[HSE06] LaY2O4 (Cmcm, No. 63): volume per atom = 14.7 Å3/atom
[PET-OMat-S (machine-learned potential)] Hf2N2Se (P63/mmc, No. 194), ε_biax = -0.8% in the (0001) plane: volume per atom = 14.9 Å3/atom
[r²SCAN] V3Mo5 (Im-3m, No. 229): electronic density of states near the Fermi level (within about 0.2 eV) = 0.522 states/eV per atom, Voigt–Reuss–Hill shear modulus = 89.26 GPa, modulus of elasticity (Hill average) = 239.1 GPa, elastic stiffness coefficient c11 = 436.4 GPa, elastic stiffness coefficient c12 = 153.9 GPa, elastic stiffness coefficient c44 = 65.07 GPa
[WC] Fe9Al8In4 (P1): electronic density of states near the Fermi level (within about 0.4 eV) = 0.624 states/eV per atom, electron spin polarization in an energy window around EF = -35.48 %, largest on-site spin moment = 2.060 μB
[PET-OMat-S (machine-learned potential)] Ta2CoAl4 (Cm, No. 8): volume per atom = 15.4 Å3/atom
[GGA-PBEsol] InTe2 (P-3m1): electronic density of states near the Fermi level (within about 0.2 eV) = 0.534 states/eV per atom, Fermi velocity averaged over the Fermi surface = 8.178 10⁵ m/s, Voigt–Reuss–Hill shear modulus = 16.85 GPa, modulus of elasticity (Hill average) = 45.74 GPa, elastic stiffness coefficient c11 = 76.91 GPa, elastic stiffness coefficient c12 = 40.46 GPa
[GGA-PBEsol] PbHgSe2 (P4/mmm, No. 123): electronic density of states near the Fermi level (within about 0.2 eV) = 0.300 states/eV per atom, Fermi velocity averaged over the Fermi surface = 6.186 10⁵ m/s
[GGA-PBEsol] RuNi2Cu3 (Pm, No. 6), ε_biax = +2% in the (010) plane: calculated energy band gap = 0.00 eV